Computed values

[PBEsol] Na₉Cd₂Ag₁₆ in No. 12, pair in the middle configuration: shortest distance between the two Cd atoms = 4.036 Å